Calculated properties

1. Ga3InP4 (#8): PBEsol formation energy from the elements -0.34 eV per atom
2. CdGeLi2O4 (#31): PBEsol formation energy from the elements -1.81 eV per atom
3. Ge4Mo2NbSi4W (#1): SevenNet-l3i5 (machine-learned potential) formation energy from the elements -0.28 eV per atom
4. Al2InNP2 (Pm): TPSS (remark: doubtful: it includes the strain energy of another functional's geometry) formation energy from the elements -0.46 eV per atom
5. CdO4S2Zn5 (#156): LDA formation energy from the elements -1.22 eV per atom
6. Nb3S4Se4W (#8): PBE (remark: doubtful: it includes the strain energy of another functional's geometry) formation energy from the elements -0.85 eV per atom
7. HgLi8Na4Pb3 (#221): PBEsol formation energy from the elements -0.26 eV per atom
8. MoO4W, 2D form: revPBE formation energy from the elements -1.81 eV per atom
9. CdGePAs (R3m): PBEsol formation energy from the elements 0.10 eV per atom
10. GeO2 (P6422): SevenNet-l3i5+D3(BJ) (machine-learned potential) formation energy from the elements -1.57 eV per atom; vs experimental value: GeO2 (phase not stated): formation enthalpy = -558 kJ/mol (298 K)
11. Cd2S2SeZn (#119): vdW-DF-cx (remark: doubtful: it includes the strain energy of another functional's geometry) formation energy from the elements -0.67 eV per atom
12. CdHg3Mg2Te6 (#5): PBE+D3 formation energy from the elements -0.41 eV per atom
13. In4SSeTe2 (#8), 2D form, number of layers: 1: r2SCAN (remark: doubtful: it includes the strain energy of another functional's geometry) formation energy from the elements -0.55 eV per atom
14. RbKH2 (R-3m): PET-OMAD-S (machine-learned potential) formation energy from the elements -0.20 eV per atom
15. Al3AsGaPSb2 (#6): rSCAN (remark: doubtful: it includes the strain energy of another functional's geometry) formation energy from the elements -0.41 eV per atom
16. CdO2Zn (#123): PBEsol+D4 formation energy from the elements -1.16 eV per atom
17. LaNaO2 (#141): PBE formation energy from the elements -2.62 eV per atom
18. BiGe2Sb3Te8 (#6), 2D form, number of layers: 1: r2SCAN (remark: doubtful: it includes the strain energy of another functional's geometry) formation energy from the elements -0.10 eV per atom
19. GaIn3N2Sb2 (#6): PET-OMat-S (machine-learned potential) formation energy from the elements 0.09 eV per atom
20. HfS4V (#10): LDA (remark: doubtful) formation energy from the elements -1.30 eV per atom
21. PdSe2 (Pa-3): PBE (remark: doubtful: it includes the strain energy of another functional's geometry) formation energy from the elements -0.22 eV per atom
22. S6Sn2Ti (#12), 2D form, number of layers: 1: r2SCAN (remark: doubtful: it includes the strain energy of another functional's geometry) formation energy from the elements -0.78 eV per atom
23. 1T-TiSe2 (P-3m1): LDA formation energy from the elements -1.18 eV per atom
24. HfNb2O8Ti (#47): r2SCAN (remark: doubtful: it includes the strain energy of another functional's geometry) formation energy from the elements -3.11 eV per atom